When antipolar orthorhombic (Pbca) ZrO2 with Sr on 3.12% of the cation sites and compensating vacancies on 1.56% of the O sites (clamped to the polar phase's (111) plane at 0% biaxial strain, in its own lowest orientation, one quasi-random Zr31SrO63 cell) is calculated with HSE06 on r2SCAN+rVV10 geometries (remark: not checked against measurements), the highest filled level relative to the polar Pca21 film's (aligned at the anions) is -0.10 eV and the lowest empty level relative to the polar Pca21 film's (aligned at the anions) is 0.18 eV.
We ran r2SCAN+rVV10 on a surface Ru atom (bonded to 9 Ru, and to 2 Si of the adsorbate; 0.1 Å above the adsorbate-free surface's top heavy atom) beside reacted Si2H6 (split into H2Si2 (on Ru) and 4 × H (on Ru)) on pristine ruthenium (0001) substrate (coverage = 0.99/nm2) (remark: other products may be lower) and found that its shortest bond length Ru-Ru is 2.63 Å, its longest bond length Ru-Ru is 2.81 Å, its shortest bond length Ru-Si (to the adsorbate) is 2.34 Å and its longest bond length Ru-Si (to the adsorbate) is 2.36 Å.
When a Zn atom (bonded to 4 O; 3.01 Å from the defect) at an O vacancy holding two H (charge 0; as two H on metals; the missing O was bonded to 1 In and 3 Zn; nearest metals Zn at 1.9 Å, In at 2.0 Å, Zn at 2.1 Å, Zn at 2.9 Å and Zn at 3.1 Å) in amorphous InGaZnO4 of low density (4.75 g/cm³) is calculated with r²SCAN (remark: not checked against measurements; a learned potential made the glass; with the core hole its sign may differ), the initial-state Zn 1s binding-energy shift (relative to its element's mean in the defect-free film) is -0.07 eV and the initial-state Zn 1s binding-energy shift (relative to the same atom without the defect) is -0.05 eV.
We ran r2SCAN+rVV10 on P42/nmc-phase Hf$_{0.75}$Zr$_{0.25}$O$_{2}$ whose cation sites are 6.25% Sc and whose O sites are 1.56% vacant, the vacancies compensating the dopant (fully relaxed Hf$_{23}$Zr$_{7}$Sc$_{2}$O$_{63}$ supercell, one special quasi-random structure) (remark: this method missed its lab check; functionals disagree widely) and found that its mean static permittivity (at fixed strain) is 60.7, its lowest principal static permittivity (at fixed strain) is 18.6, its middle principal static permittivity (at fixed strain) is 67.9 and its highest principal static permittivity (at fixed strain) is 95.8.
When wurtzite AlN with Si on 6.25% of the cation sites and compensating vacancies on 2.08% of the cation sites ((0001) film at -1% biaxial strain, one quasi-random Al44Si3N48 cell, single domain) is calculated with LDA (remark: the same calculation in r2SCAN+rVV10 missed its lab check), the piezoelectric constant d33,f of a clamped film (along its normal) is 3.80 pm/V.
When the N–vacancy complex (N$_\text{Si}$–V$_\text{Si}$) in diamond cubic silicon (charge 0, spin 1/2, about Cs symmetry, nucleus: Si with 4 Si at 2.34 to 2.38 Å, 5.9 Å from the atom with the most spin, mean of 2 alike) is calculated with HSE, the net spin on the atom (in its Voronoi cell) is 0.026 electrons, the net s spin on the atom (in its PAW sphere) is 0.002 electrons and the net p spin on the atom (in its PAW sphere) is 0.011 electrons.
We ran r²SCAN on a Zn atom (bonded to 5 O; 2.53 Å from the defect) at interstitial H (charge -1; as a hydroxyl; nearest metals In at 2.3 Å, In at 2.5 Å, Zn at 2.5 Å, In at 2.6 Å and In at 2.8 Å) in amorphous indium gallium zinc oxide with an atomic ratio of In:Ga:Zn = 4:2:3 (remark: not checked against measurements; a learned potential made the glass; metals trap two of the electrons, and in HSE06 such forms are almost never as stable as charge +1; without the cell's charged background, about 0.2 eV higher per unit of positive charge; with the core hole its sign may differ) and found that its initial-state Zn 1s binding-energy shift (relative to its element's mean in the defect-free film) is -0.56 eV and its initial-state Zn 1s binding-energy shift (relative to the same atom without the defect) is 0.30 eV.
When Zn_Al in RhAl(110) (Al/Rh-terminated, site depth 4.3 Å) is calculated with RPBE on rescaled rev-vdW-DF2 geometries (remark: the same calculation in rev-vdW-DF2 missed its lab check on pure metals), the substitution energy (Zn taken from solid Zn, Al returned to solid Al) is 1.09 eV.
When the gas-phase oxidative addition CoCp(CO) + CH3CH2I → Co(C2H5)CpI(CO) is calculated with transition-state theory with Eckart tunneling on PW6B95-D3(BJ)//ωB97X-D3(BJ) (remark: the same calculation in ωB97M-V missed its lab check on rates; needs a change of spin, so may be far slower; may be far slower at low pressure; backside and radical paths weren't searched), the log10 of the rate constant in cm³ molecule⁻¹ s⁻¹ (100 °C, triplet path, high-pressure limit) is -22.1, the log10 of the rate constant in cm³ molecule⁻¹ s⁻¹ (200 °C, triplet path, high-pressure limit) is -20.5, the log10 of the rate constant in cm³ molecule⁻¹ s⁻¹ (300 °C, triplet path, high-pressure limit) is -19.5 and the log10 of the rate constant in cm³ molecule⁻¹ s⁻¹ (400 °C, triplet path, high-pressure limit) is -18.7.
When hexagonal GaN (layered, sheets fixed flat) with an average Sc cation-site occupancy of 41.7% and the dopants limited to every second layer perpendicular to c (Ga$_{28}$Sc$_{20}$N$_{48}$ cell at its equilibrium lattice parameters) is calculated with r2SCAN+rVV10, the lattice constant a is 3.505 Å and the lattice constant c is 4.480 Å.
We ran LAK on r2SCAN geometries on a Ga atom (neighbours O at 1.80, 1.82, 1.88 and 2.00 Å; nearest metal Ga at 2.68 Å; 2.4 Å from the defect) at an O vacancy (charge +1; the missing O was bonded to 3 Ga; nearest metals Ga at 1.7 Å, Ga at 2.4 Å, Zn at 3.3 Å, Zn at 3.4 Å and Ga at 3.5 Å) in amorphous ternary oxide containing gallium and zinc in a mole ratio of 2 to 1 (remark: a learned potential made the glass; this form is never the stable one in HSE06) and found that its net s spin on the atom (in its PAW sphere) is 0.001 electrons, its net p spin on the atom (in its PAW sphere) is 0.007 electrons and its net d spin on the atom (in its PAW sphere) is 0.009 electrons.
We ran LAK on r2SCAN geometries on an In atom (bonded to 5 O; 2.84 Å from the defect) at interstitial H (charge +1; as a hydroxyl; nearest metals In at 2.7 Å, In at 2.7 Å, In at 2.8 Å, In at 2.8 Å and In at 2.9 Å) in amorphous In-Ga-Zn oxide (In:Ga:Zn = 10:1:1) (remark: such values missed their lab check, which had only other elements; a learned potential made the glass) and found that its quadrupole coupling C_Q of ¹¹⁵In is 191 MHz.
We ran r2SCAN with spin–orbit coupling + Boltzmann transport with a constant mean free path on tetragonal Ca$_{4}$In$_{2}$N (I4$_{1}$/amd, #141) (r2SCAN-optimized geometry) (remark: the same calculation in r2SCAN missed its lab check; so anisotropic that a polycrystal's value can lie far from the mean) and found that its ordinary weak-field Hall coefficient at 295 K (negative if electron-like) (field along a) is 14.7 ×10⁻¹⁰ m³/C, its ordinary weak-field Hall coefficient at 295 K (negative if electron-like) (field along c) is 6.55 ×10⁻¹⁰ m³/C and its ordinary weak-field Hall coefficient at 295 K (negative if electron-like) (averaged over directions) is 12.0 ×10⁻¹⁰ m³/C.
When S on the As site (S$_\text{As}$) in CuAu-I ordered InGaAs$_{2}$ (In and Ga in alternate (001) planes (the real alloy is mostly random), charge +1, atom: As with 2 Ga at 2.48 Å and 2 In at 2.61 to 2.64 Å, 4.1 Å from the defect) is calculated with r²SCAN, the Bader charge of As (ground state) is -0.69 e and the change in the Bader charge of As (from the perfect crystal) is 0.00 e.
We ran RPBE + harmonic transition-state theory on rescaled r2SCAN geometries and vibrations on H interstitial migration in tetragonal TiAlN$_{2}$ (I4$_{1}$/amd, #141) (tunnelling ignored, direction of most rapid transport, along the (001) planes, exposed to 1 bar of H$_{2}$ gas, dilute limit assumed, formation of compounds disregarded) (remark: not checked against measurements) and found that its log10 of the permeability in atoms/(m s) (100 °C) is -19.4, its log10 of the permeability in atoms/(m s) (400 °C) is -2.2 and its log10 of the permeability in atoms/(m s) (800 °C) is 5.8.
We ran transition-state theory on rev-vdW-DF2//r2SCAN+rVV10 on tetrakis(dimethylamido)molybdenum adsorbed on a full inhibitor layer of aniline (bound by aniline → C6H6N* + ½ H2; 2.0 per nm²) on clean (110) surface of tungsten (slab cell with a surface area of 1.48 nm²) (remark: not checked against measurements; with estimated vibrations) and found that its Arrhenius activation energy of molecular desorption (250 °C) is 0.71 eV, its log10 of the rate constant of molecular desorption in s⁻¹ (150 °C) is 10.1, its log10 of the rate constant of molecular desorption in s⁻¹ (250 °C) is 11.8 and its log10 of the rate constant of molecular desorption in s⁻¹ (350 °C) is 12.9.